When Al3ScY2La2O12 (P-4, tetragonal) is calculated with DFT-PBEsol, the formation energy per atom is -3.45 eV atom⁻¹.
When As substituting for Si (site 1 of 4) in ZrTiPd2Si4 (Pm) (1 in 16) is calculated with DFT-PBEsol, the substitution energy is -0.03 eV.
We ran DFT-r2SCAN on a neutral C monovacancy in 2H-SiC ((0001) biaxial strain ε = +1.5%, 36-atom cell, C-rich limit) (remark: doubtful: it includes the strain energy of another functional's geometry) and found that its defect formation energy is 5.40 eV.
When a neutral Cd self-interstitial in ZnCdSSe (Pmm2, orthorhombic) (32-atom supercell, referenced to the pure elements) is calculated with DFT-r2SCAN (remark: doubtful: it includes the strain energy of another functional's geometry), the defect formation energy is 2.78 eV.
When a (010) slab of pyrite PdSe2 (6.4-Å-thick slab) is calculated with DFT-r2SCAN, the E_surf is 0.23 J/m^2.
When LaSi2TaO8 (I-4m2, tetragonal) is calculated with DFT-PBEsol (remark: doubtful), the conduction-band effective mass is 2.13 m₀.
We ran SevenNet-l3i5 (machine-learned potential) on a neutral Sn monovacancy (site 6 of 6) in ordered Sn0.75Ge0.25O2 (Pmm2, orthorhombic) (24-atom supercell, referenced to the pure elements) and found that its defect formation energy is 11.39 eV.
We ran MACE-MPA-0 (machine-learned potential) on RuWTa2 (P4/mmm, tetragonal) and found that its B_0 is 285 GPa.
When ordered Al0.25Ga0.75N (P3m1, trigonal) is calculated with PBE+D3(BJ) (remark: doubtful: it includes the strain energy of another functional's geometry), the mixing energy relative to AlN and GaN in the P63mc structure is 6.519 meV per atom.
When a Bi substitutional on Te (6-fold site) in a sheet of Sb2Te3 (4.76% Bi-doped, at an in-plane biaxial strain of -0.5%) is calculated with DFT (LDA), the workfunction is 4.88 eV.
We ran DFT (LDA) on rock-salt TiN (Fm-3m) (remark: doubtful: it includes the strain energy of another functional's geometry) and found that its formation energy per atom is -2.19 eV atom⁻¹. Experiment gives it a formation enthalpy of -338 kJ/mol (rock-salt (B1), 293 K).
We ran MACE-MPA-0 (machine-learned potential) on Pb3C2Ge (P3m1) and found that its formation energy per atom is 1.11 eV atom⁻¹.
We ran DFT-PBE on a (110) slab of GaLi2PTe (P4/mmm, tetragonal) (7.7-Å-thick slab) and found that its E_surf is 0.33 J/m^2.
We ran DFT-r2SCAN on an Au substitutional on Sn in Zr2SnBaO6 (Pmm2, orthorhombic) (1/4 substitution) and found that its unit cell dimension a is 4.184 Å, its length of lattice vector b is 8.497 Å, its unit cell dimension c is 4.187 Å, its average distance from the impurity site to the 4 nearest atoms is 2.345 Å and its ΔV/V (per-atom volumes) is 0.849 %.
We ran DFT-PBE on a (110) slab of NiFe2Si (F-43m, cubic) (7.9-Å-thick slab) (remark: doubtful: it includes the strain energy of another functional's geometry) and found that its E_surf is 1.98 J/m^2.
We ran DFT-PBEsol on ZrSiC2 (P63mc, hexagonal) and found that its formation energy per atom is 0.00 eV atom⁻¹.
We ran MACE-MPA-0+D3(BJ) (machine-learned potential) on ordered WSe1.5Te0.5 (C2/m, monoclinic) and found that its shear modulus (VRH average) is 33.15 GPa, its isotropic Young's modulus in the Voigt–Reuss–Hill (VRH) scheme is 84.72 GPa and its Poisson's ratio ν_H in the Hill approximation is 0.278.
We ran DFT-PBE on a neutral Ru-on-Ni antisite in NiRu3 (P-6m2, hexagonal) ((0001) biaxial strain ε = +1%, 36-atom cell, Ru-rich limit) and found that its defect formation energy is 0.11 eV.
When Zn4CdS4Se (R3m, rhombohedral) is calculated with PET-MAD-S 1.6 (machine-learned potential), the c44 is 23.17 GPa, the Poisson's ratio ν_H in the Hill approximation is 0.320, the longitudinal sound velocity v_l (polycrystalline) is 4.800 km/s, the polycrystalline transverse sound velocity is 2.469 km/s and the Debye temperature Θ_D from the average sound velocity is 296.9 K.
When a Si substitutional on N (next to 3 Al and 3 Y) in AlInYN3 (P3m1, trigonal) (1/12 substitution) is calculated with DFT-r2SCAN (remark: doubtful: it includes the strain energy of another functional's geometry), the substitution energy is 5.37 eV.
When a (11-20) slab of NbLiS3 (R3c, rhombohedral) (6.3-Å-thick slab) is calculated with HSE06@PBE, the theoretical band gap is 2.20 eV.
We ran DFT-PBEsol on a Cl substitutional on O (next to 1 Cd and 3 Zn) in ordered Cd0.5Zn0.5O (P3m1, trigonal) (1/18 substitution) and found that its unit cell dimension a is 3.431 Å, its unit cell dimension c is 5.669 Å, its average distance from the impurity site to the 4 nearest atoms is 2.541 Å and its ΔV/V (per-atom volumes) is 3.649 %.
We ran GW (G₀W₀@PBE) on CuAu-ordered GaAs0.5P0.5 and found that its theoretical band gap is 1.54 eV. Measurements on GaAs0.5P0.5 (alloy, F-43m) find a band gap of 2.05 eV.
When an isolated sheet of WSeTe (P63mc, hexagonal) (3-layer stack) is calculated with HSE06@PBE (remark: doubtful: the step to a band edge, which was taken from another method's bands, may not hold here), the theoretical band gap is 0.71 eV.